Simulation summary

Q: What does r2SCAN+rVV10 give for KH3C2O6 [No. 148]?
A: The magnetization M is 0.0 Bohr magnetons per atom.